{"formula": "reaction cyclo[C(CH3)N(CH3)SiN(CH3)]* → SiN(C(CH3)(NCH3))(CH3)* on NiSi(010)", "xc": "non-spin-polarized r²SCAN+rVV10//rev-vdW-DF2 in VASP", "remark": "the same calculation in rev-vdW-DF2 missed its lab check; these minima needn't be the lowest", "intrinsic forward barrier from the minimum immediately before the transition state [eV]": 0.197, "reverse barrier from the local minimum just after the transition state [eV]": 0.073}
{"formula": "amorphous phase of In-Ga-Zn-O with 2:3:1 cation stoichiometry", "case": "O atom (bonded to 3 Ga; 3.38 Å from the defect) at interstitial H (charge -1; as a hydroxyl; nearest metals Ga at 2.4 Å, Ga at 2.5 Å, In at 2.6 Å, Ga at 2.7 Å and In at 2.9 Å)", "xc": "DFT (r2SCAN)", "remark": "such values missed their lab check; a learned potential made the glass; it may ionize in a larger cell; metals trap two of the electrons, and in HSE06 such forms are almost never as stable as charge +1", "¹⁷O quadrupolar coupling constant C_Q [MHz]": 5.77, "electric-field-gradient (EFG) asymmetry η": 0.26}
{"formula": "clean (111) surface of aluminum", "case": "C atom (in C4F4; bonded to F and 2 C; C-F 1.34 Å, C-C 1.35 to 1.48 Å) of reacted hexafluorobutadiene (split into 2 × F (on Al) and C4F4 (on Al)), adsorbed at a surface density of 0.91 × 10¹⁴ per cm²", "xc": "r²SCAN ΔSCF on r²SCAN+rVV10 geometries", "remark": "its lab check passed, but had no case like this; other products may be lower", "C 1s BE (vs. EF, one-point calibration to experiment) [eV]": 285.30}
{"formula": "amorphous phase of In-Ga-Zn-O with 1:2:1 cation stoichiometry", "case": "O atom (bonded to 1 In and 2 Ga; 3.05 Å from the defect) at an O vacancy (charge +2; the missing O was bonded to 2 In and 1 Ga; nearest metals Ga at 2.4 Å, In at 2.4 Å, In at 2.4 Å, Zn at 3.0 Å and In at 3.6 Å)", "xc": "HSE06 on r²SCAN geometries", "remark": "such values missed their lab check; a learned potential made the glass", "¹⁷O quadrupolar coupling constant C_Q [MHz]": 6.17}
{"formula": "bare MgO(100)", "case": "ordered monolayer of the sulfonic acid C8H18O3S (R-SO3H → RSO3* + H*, R = octyl, H* on a surface anion), 4.55 molecules per nm², 2 per cell", "xc": "optB88-vdW on rev-vdW-DF2 geometries", "remark": "this kind of calculation missed its lab check; such changes were mostly too negative", "WF shift vs. uncoated substrate (flat-band vacuum-level step) [eV]": 1.32}
{"formula": "Ru at the Σ13 (320)[001] symmetric tilt grain boundary in fcc Cu", "case": "substituting for Cu, 1.45 solute atoms per nm²", "xc": "PBEsol + Landauer transport", "remark": "the same calculation in r2SCAN missed its lab check on pure metals' clean boundaries; what a magnetic solute adds depends strongly on the functional; the functionals differ on the solute's moment; may not be converged; its magnetic state is unsure", "additional specific resistance due to the solute [fΩ m²]": 0.179, "RA product [fΩ m²]": 0.295, "average electron reflection coefficient [%]": 25.6, "Landauer conductance per unit cross-sectional area [×10¹⁵ S/m²]": 0.8681}
{"formula": "near-interface N_O in an a-HfO₂/a-InGa₃Zn₂O₈ stack", "case": "at a depth of 2.3 Å in amorphous InGa₃Zn₂O₈ from interface 1, with 2 Ga and 1 In nearest neighbors", "xc": "HISS", "remark": "one site in one model; includes a wider rearrangement of the stack; not converged with the cell's size; its depth differs with its charge; the same calculation in HSE06 missed its lab check", "effective correlation energy U_eff at charge state +4 [eV]": 1.60, "effective correlation energy U_eff at charge state +3 [eV]": -0.04}
{"formula": "non-crystalline Ga-Zn oxide of metal composition Ga:Zn = 1:5", "case": "Zn atom (bonded to 4 O; 3.92 Å from the defect) at an O vacancy (charge +2; the missing O was bonded to 4 Zn; nearest metals Zn at 1.9 Å, Zn at 2.0 Å, Zn at 2.3 Å, Zn at 2.4 Å and Ga at 2.9 Å)", "xc": "HSE06 on r²SCAN geometries", "remark": "such values missed their lab check; a learned potential made the glass; the sign means little, as η is near 1", "⁶⁷Zn quadrupole coupling C_Q (eQV_zz/h) [MHz]": -14.0}
{"formula": "neutral complex [Pt(C₃H₄N₂)(OH)₄(H₂O)] in water", "case": "octahedral, singlet, ligand bound by 1 ring N, protonated at ring N; ligand, in any protonation state: imidazole", "xc": "ωB97M-V/SMD//B3LYP-D4 with no outer waters", "IAO partial charge of Pt [e]": 1.70, "intrinsic atomic orbital charge on the imidazole ligand [e]": 0.32, "average IAO charge per hydroxide ligand [e]": -0.56, "intrinsic atomic orbital (IAO) charge of the aqua ligand [e]": 0.20, "most positive H atomic charge (IAO) [e]": 0.445}
{"formula": "3C-SiC", "sg": "F4̄3m, no. 216", "case": "Zn dopant on a Si site (ZnSi), 3C polytype, charge +1, spin 3/2, about Td symmetry, nucleus: Si with 4 C at 1.88 to 1.89 Å, 4.64 Å from the atom with the most spin, mean of 12 alike", "xc": "hybrid DFT (HSE06)", "N↑ − N↓ in the atom's Voronoi cell [electrons]": 0.004, "site-projected net spin of p character (PAW sphere) [electrons]": 0.002, "d-orbital spin population in the atom's PAW sphere [electrons]": 0.001}
{"formula": "gas-phase dissociation Co(MeCp)(chd) → Co(chd) + MeCp", "case": "chd: 1,3-cyclohexadiene", "xc": "r²SCAN-D4//ωB97X-D3(BJ)", "remark": "not checked against measurements; the double hybrid and the other functionals disagree; a ground state's spin is unsure", "energy required to break the bond at T = 0 K [eV]": 4.49}
{"formula": "(111) face of bare gold", "case": "ordered monolayer of the carboxylic acid C7HF5O2 (R-COOH → RCOO* + ½ H2, R = pentafluorophenyl), grafting density 2.75 molecules/nm², 1 per simulation cell", "xc": "rev-vdW-DF2", "remark": "this kind of calculation missed its lab check; without the herringbone reconstruction", "film thickness from the topmost atom of the uncoated substrate to the topmost atom of the monolayer, ignoring hydrogen [angstrom]": 6.2}
{"formula": "gaseous ZnMe(hmds)", "case": "name: (bis(trimethylsilyl)amido)(methyl)zinc", "xc": "G0W0@ωB97X-D3(BJ)//ωB97X-D3(BJ)", "ionization energy of occupied level 1, counted from the highest, degenerate levels grouped [eV]": 8.8}
{"formula": "silanol-terminated SiO₂(101) in the α-cristobalite structure, αOH = 4.9 OH/nm² (single silanols only)", "case": "reaction O-V(NEtMe)3* → O-VH(NEtMe)2* + MeN=CHMe (β-hydride elimination; following O-H* + V(NEtMe)4 → O-V(NEtMe)3* + HNEtMe; the grafted V is bonded to one O of the surface), 1.63 nm² supercell", "xc": "r²SCAN+rVV10", "Bader partial charge of the reacting vanadium atom at the transition state [e]": 1.88, "Bader partial charge of the reacting carbon atom at the transition state [e]": 0.59, "Bader partial charge of the reacting nitrogen atom at the transition state [e]": -1.26, "Bader partial charge of the reacting hydrogen atom at the transition state [e]": -0.34}
{"formula": "V₂N", "sg": "P3̄1m, no. 162", "case": "Os dopant on a N site (Os_{N}), lowest-energy inequivalent site", "xc": "DFT (r2SCAN)", "QTAIM atomic charge q(Os) [e]": -1.88, "magnetic moment on the Os atom [μ_B]": 0, "defect relaxation volume [Å³]": 15.1, "shortest Os-V interatomic distance [angstrom]": 2.20}
{"formula": "S adatom on Zr(0001)", "xc": "DFT (PBEsol)", "remark": "the same calculation in r2SCAN+rVV10 missed its lab check on barriers", "lowest-barrier direction's hop activation energy [eV]": 0.122}
{"formula": "gas-phase oxidative addition Ru(acac)2(CO) + HI → RuH(acac)2I(CO)", "case": "acac: acetylacetonate", "xc": "PW6B95-D3(BJ)//ωB97X-D3(BJ)", "remark": "the same calculation in ωB97M-V missed its lab check on transition metals' reaction enthalpies; a species has a lower, rearranged form", "molar reaction enthalpy ΔrH at T = 298 K [kJ/mol]": 0.5}
{"formula": "splitting of surface-bound H₂O into surface-bound OH and H on the molybdenum (321) surface already carrying 2.4 cyclopentadienyl ligands per square nanometer", "case": "supercell area of 1.67 nm²", "xc": "RPBE//rev-vdW-DF2", "remark": "the layer has a lower arrangement that the search missed; the clean surface's cell may differ in width", "transition-state energy relative to that on the clean surface, both referenced to the gas phase [eV]": 0.34}
{"formula": "non-crystalline In-Ga oxide of metal composition In:Ga = 1:5", "case": "O atom (bonded to 1 In and 2 Ga; 3.24 Å from the defect) at an O vacancy holding two H (charge 0; as two H on metals; the missing O was bonded to 3 Ga; nearest metals Ga at 1.9 Å, Ga at 1.9 Å, Ga at 2.1 Å, Ga at 3.1 Å and Ga at 3.6 Å)", "xc": "DFT (r2SCAN)", "remark": "not checked against measurements; a learned potential made the glass; with the core hole its sign may differ", "initial-state O 1s core-level binding energy shift relative to the O average in the defect-free film [eV]": -0.28, "defect-induced initial-state shift in the O 1s binding energy of the same atom [eV]": 0.07}
{"formula": "F-43m phase of GaSb with C-for-Ga substitution at 6.25% of the Ga positions (doping level 1.1×10²¹ cm⁻³)", "case": "periodic doping, neutral charge state, lattice vectors held at pristine r2SCAN+rVV10 values, SOC off", "xc": "DFT (r2SCAN)", "remark": "not checked against measurements", "computed band gap Eg of the undoped host [eV]": 0.505}
{"formula": "HF-exposed β-Si₃N₄(101̄0) with 4.5 NH₂/nm² and 4.5 NH/nm², after 3.0 HF/nm² had adsorbed", "case": "1.32 nm² supercell", "xc": "r²SCAN+rVV10", "Bader charge state (average net charge) of newly added F attached to 1 Si [e]": -0.89, "mean length of the F-Si bonds formed by added F with Si coordination number 1 [angstrom]": 1.613}
{"formula": "zinc-blende Si₀.₅Ge₀.₅", "case": "Si vacancy complexed with a H interstitial defect (V_{Si}–Hᵢ), alloy with ordered site occupancy, spin-only moment 0 μ_B at charge state +1, 1 μ_B at charge state 0", "xc": "HISS", "remark": "the carrier changes its orbital on the way; such barriers missed their lab check, and real ones can be far lower", "hole capture barrier Eb (classical, CCD, initial charge state q = 0) [eV]": 0.01}
{"formula": "surface reaction Si₃H₈(ad) → SiH₃SiHSiH₃(ad) + H(ad) on the Si termination of C54-TiSi₂(111) in the presence of 5.9 preadsorbed I atoms per nm²", "case": "supercell area of 1.36 nm²", "xc": "harmonic transition-state theory on optB88-vdW//rev-vdW-DF2", "remark": "the same calculation in rev-vdW-DF2 missed its lab check on clean surfaces' barriers; the layer has a lower arrangement that the search missed", "log10 of the unblocked reaction probability per gas-surface encounter at 300 °C (no blocking by the layer)": -10.5}
{"formula": "cubic BAs", "sg": "F-43m", "case": "Sb on B's site, in its lowest form at each charge", "xc": "hybrid DFT (HSE06)", "remark": "not checked against measurements", "relaxation volume at charge +1, Fermi level at the top of the valence band [Å³]": 25.1, "charge-state +1 relaxation volume, Fermi level pinned to the conduction band edge [Å³]": 24.0, "rate of change of the formation energy with equibiaxial tensile strain in (001), charge +1, Fermi level at the top of the valence band [meV/%]": -347, "strain derivative of the defect formation energy under uniaxial tension along [110], charge state +1, Fermi level at the VBM [meV/%]": -170}
{"formula": "(111) face of bare palladium", "case": "ordered monolayer of the amine C6H7N (R-NH2 → RNH2*, R = phenyl), grafting density 4.36 molecules/nm², 2 per simulation cell", "xc": "rev-vdW-DF2", "remark": "not checked against measurements; r2SCAN+rVV10's magnetism here may be an artefact; not every molecule is bonded to the surface", "reaction energy per molecule relative to the uncoated surface and gas-phase molecules (negative = favorable) [eV]": -1.10, "area-normalized reaction energy with respect to the uncoated substrate and the vapor (negative values favorable) [eV/nm²]": -4.8}
{"formula": "non-crystalline In-Ga oxide of metal composition In:Ga = 1:1", "case": "In atom (bonded to 5 O; to 6 O without the defect; 2.58 Å from the defect) at an O vacancy (charge 0; the missing O was bonded to 3 In and 1 Ga; nearest metals In at 1.7 Å, Ga at 1.8 Å, In at 2.2 Å, In at 2.6 Å and Ga at 3.0 Å)", "xc": "HSE06 on r²SCAN geometries", "remark": "such values missed their lab check, which had only other elements; a learned potential made the glass", "¹¹⁵In NMR quadrupolar coupling parameter C_Q [MHz]": 182}
{"formula": "ordered Hf₀.₅Zr₀.₅O₂", "sg": "Pc, no. 7", "case": "Al dopant on a Zr site complexed with a Ti dopant on a Hf site (AlZr–TiHf), atomically ordered alloy, global-minimum geometry for each charge state q", "xc": "DD-r²SCAN", "remark": "the pair may not be bound; not checked against measurements", "relaxation volume at charge -3, Fermi level at the top of the valence band [Å³]": 2.9, "charge-state -3 relaxation volume, Fermi level pinned to the conduction band edge [Å³]": -3.6}
{"formula": "gaseous Nb(tBu)F3", "case": "name: (tert-butyl)trifluoroniobium", "xc": "ωB97M-V//ωB97X-D3(BJ)", "remark": "not checked against measurements", "adiabatic IE [eV]": 7.00}
{"formula": "wurtzite AlN", "sg": "P63mc", "case": "Zr on Al's site next to interstitial H, charge -1, spin 1/2, about Cs symmetry, nucleus: Al with 4 N at 1.85 to 1.91 Å, 3.06 Å from the atom with the most spin", "xc": "PBEsol on HSE06 geometries", "²⁷Al quadrupolar coupling constant [MHz]": 1.31, "N↑ − N↓ in the atom's Voronoi cell [electrons]": 0.019}
{"formula": "TiSi", "sg": "Pnma", "case": "Co migration by the vacancy mechanism, on Si's site, paired with a vacancy of Si, axes b < c < a", "xc": "DFT (r2SCAN)", "net atomic charge of Co from Bader analysis, lowest-energy state [e]": -1.53, "local magnetic moment on Co in the most stable configuration [μ_B]": 0.48, "ΔV_rel (ground state) [Å³]": -4.4, "minimum Co-Si distance in the ground state [angstrom]": 2.33, "minimum Co-Ti distance in the ground state [angstrom]": 2.39}
{"formula": "clean (0001) surface of ruthenium", "case": "band of the rock of CH3 bonded to three Ru (the lower in wavenumber of 2 such; one mode per cell) at the reacting site after the step SiMe3* → SiMe2* + Me* (earlier: SiMe3(NMe2) dissociates at its bond to NMe2), 1.0 nm² surface cell", "xc": "DFT (PBEsol)", "remark": "not checked against measurements; the product may have lower forms", "per-cell infrared absorption intensity for light polarized normal to the surface [km/mol]": 0.0}
{"formula": "the reaction Ir(cod)(Cp)* → Ir(cyclo[CCHCHCHCH])(cod)* + H* on Ir(211) precovered with 7.7 CO per nm²", "case": "1.82 nm² cell, cod: 1,5-cyclooctadiene", "xc": "rev-vdW-DF2", "remark": "the saddle has no imaginary mode on a rigid slab; the barrier may be too low, as DFT didn't follow the whole path", "breaking C-H bond distance at the TS [angstrom]": 1.23, "net Bader charge on the adsorbate in the activated complex [e]": 0.44, "E_ZPE(TS) − E_ZPE(IS) [eV]": -0.06}